CaSn3Te4 (Pm-3m) by B3LYP (remark: doubtful: it includes the strain energy of another functional's geometry) → energy of mixing from SnTe and CaTe in the Fm-3m structure -25.32 meV/atom